[r²SCAN+rVV10] SiH2Cl2 on the bare iridium (111) surface, coverage 0.98 per nm², reacted: split into SiCl2 (on Ir) and 2 × H (on Ir), 2 Si-H bonds opened: nonlocal dispersion term of the adsorption energy = -0.50 eV
[HSE06 (partly with r²SCAN force constants) + T-matrix and Boltzmann transport] 4H-carborundum, selenium-on-carbon substitution, 4H polytype, hexagonal C site, neutral charge state, orientationally averaged (remark: the same calculation in r2SCAN missed its lab check; rough, as it's largely extrapolated to long waves; from a small supercell, whose images affect the defect strongly): lattice thermal conductivity at 300 K (1e21 defects/cm³) = 66.7 W/(m K)
[r²SCAN+rVV10] perovskite SrTiO3 with 3 Ba for Sr in 4 formula units, lowest arrangement found, (001) film at +2% biaxial strain, space group Pmm2 (remark: not checked against measurements; for one orientation of the dopants): mean bond length of Ba = 2.836 Å, shortest bond of Ba = 2.755 Å, effective coordination number of Ba = 11.8, largest displacement of Ba from its ideal site = 0.13 Å, mean bond length of Sr = 2.786 Å, shortest bond of Sr = 2.641 Å
[r²SCAN-D4//ωB97X-D3(BJ)] dissociative (e,2e) ionization of gas-phase AlH(NH2)2 to NH2⁺ and neutral AlH(NH2) (remark: not checked against measurements): thermochemical threshold energy at 0 K = 15.42 eV
[r2SCAN meta-GGA] Mg at the Cu/TaN coincidence phase boundary, (111) plane of Cu against the N-terminated (0001) plane of WC-type TaN, Γ = 1/0.66 atoms/nm², 4:3 interface supercell, twisted by 30°, TaN lattice strained -0.6% and -0.6% (remark: not checked against measurements; an idealized interface, with no sites tried inside the TaN; the fracture surfaces are metastable): free-surface segregation energy from a substitutional site in bulk Cu (negative if bound) (solute on the Cu fracture surface) = -0.60 eV
[scalar-relativistic LDA] an isolated pair of neutral F and Rb atoms, lowest electronic state found, head-on collision, by centre-of-mass energy (remark: not checked against measurements): distance of closest approach (at 1000 eV) = 0.4387 Å, distance of closest approach (at 3000 eV) = 0.2866 Å
[r²SCAN-D4//ωB97X-D3(BJ)] dissociative electron capture by gaseous SFBr to give SF⁻ and atomic bromine (remark: not checked against measurements): thermochemical threshold energy at 0 K = 0.26 eV
[r²SCAN ΔSCF on r²SCAN+rVV10 geometries] bare RuAl (110) substrate, Br atom (bonded to 2 Ru of the surface) of adsorbed atomic Br, adsorbed at an areal density of 1.00/nm² (remark: not checked against measurements): core-level Br 3d5/2 binding-energy shift (relative to Br bonded to H in gaseous HBr, after adding the adsorbate-free surface's work function) = -3.74 eV, initial-state part of the Br 3d5/2 shift (relative to Br bonded to H in gaseous HBr, after adding the adsorbate-free surface's work function) = 0.33 eV, final-state (screening) part of the Br 3d5/2 shift (relative to Br bonded to H in gaseous HBr, after adding the adsorbate-free surface's work function) = -4.07 eV
[rev-vdW-DF2//r²SCAN+rVV10] AlMe2(OiPr) adsorbed on amorphous SiO2 with 4.1 OH per nm², 0.69 intact molecules per nm² (remark: the same calculation in r2SCAN+rVV10 missed its lab check; one small patch, and a learned potential made the glass; counts from the monomer, though the vapour can be largely dimers; the surface is metastable, as it has a lower form; at best metastable, as a reacted form is lower in r2SCAN+rVV10): adsorption energy (negative if bound) = -1.65 eV
[r²SCAN + SOC + Boltzmann transport with a constant relaxation time] Bi2LaLi (P4/nmm, tetragonal), r²SCAN geometry (remark: the same calculation in r2SCAN missed its lab check on Hall coefficients for a constant mean free path; without dispersion, so weakly bound layers or chains may lie too far apart; so anisotropic that a polycrystal's value can lie far from the mean): ordinary weak-field Hall coefficient at 295 K (negative if electron-like) (field along a) = -104 ×10⁻¹⁰ m³/C, ordinary weak-field Hall coefficient at 295 K (negative if electron-like) (field along c) = -6.97 ×10⁻¹⁰ m³/C, ordinary weak-field Hall coefficient at 295 K (negative if electron-like) (averaged over directions) = -71.4 ×10⁻¹⁰ m³/C
[scalar-relativistic MP2] helium–lead neutral-atom pair in isolation, lowest electronic state found, relative to the separated-atom limit (remark: not checked against measurements; lacks spin-orbit coupling, which matters here): interaction energy (2 Å apart) = 0.502 eV, interaction energy (2.2 Å apart) = 0.206 eV, interaction energy (2.4 Å apart) = 0.071 eV, interaction energy (2.6 Å apart) = 0.013 eV
[ωB97M-V//PBE0-D3(BJ)] the gas-phase reaction Al(N(CH3)2)(CH3)2 → AlH(CH3)2 + CH3NCH2 (remark: this method missed its lab check on main-group barriers; the saddle lies below the separated products): activation enthalpy at 298 K (one step) = 163.7 kJ/mol